PET-OMat-S (machine-learned potential) run on In3Ga2AlAs6 (space group No. 5) finished: lowest optical phonon at the zone centre (negative if imaginary) = 54.63 cm⁻¹
r²SCAN run on mawbyite (H2PbFe2As2O10), NSP calculation (remark: doubtful: it includes the strain energy of another functional's geometry) finished: energy relative to the ferromagnetic start = 1258 meV per Fe atom
MS2 run on LaAgO2 (space group R-3m), on the lattice of LuAgO2 finished: electron effective mass = 0.46 m_e
PBE+D3(BJ) run on W4S7Te (space group No. 8), uniaxially strained by -0.8% along [100] finished: volume = 18 Å³/atom
GLLB-SC run on cubic sodium hexafluoroarsenate, at the lattice parameters of NaPF6 finished: electron effective mass = 1.28 m_e
optB88-vdW run on AuAlTeSe (space group No. 25) finished: lowest optical phonon at the zone centre (negative if imaginary) = -102.0 cm⁻¹
PBEsol run on anti-NiAs-type niobium nitride, under biaxial strain of -0.8% in the (0001) plane (remark: without LO-TO splitting) finished: highest zone-center phonon = 670 cm-1
PET-MAD-S 1.6 (machine-learned potential) run on HfTi7Si8 (space group Pmmm) finished: formation energy = -0.5 eV/atom
r²SCAN run on layered perovskite strontium orthotitanate, pressurized to 8 GPa finished: change in volume = -4.965 %
MACE-MPA-0 (machine-learned potential) run on PtNi4Cu5 (space group P4/mmm) (remark: without LO-TO splitting) finished: highest zone-center phonon = 242 cm-1
r2SCAN+rVV10 run on tantalum (space group No. 229) finished: bulk modulus = 207 GPa [measured: bulk modulus = 205.7 GPa (isothermal, piston-cylinder compression)]
PET-OMat-S (machine-learned potential) run on ZnSiN2 (space group P3m1) finished: lowest optical phonon at the zone centre (negative if imaginary) = 164.7 cm⁻¹
PBE run on HfZr3Au6In6 (space group No. 121), under biaxial strain of -2.4% in the (001) plane (remark: doubtful) finished: energy relative to the unstrained cell = 11.34 meV/atom
r2SCAN+D3(BJ) run on In6P5As (space group No. 21), under biaxial strain of -1.2% in the (001) plane finished: electron effective mass = 0.07 m_e
PBEsol run on CsBr (space group P63/mmc) finished: energy relative to the rocksalt structure = 46.10 meV/atom
r²SCAN run on HfTa2C2Si (space group No. 164), pressurized to 2.5 GPa finished: volume = 13 Å³/atom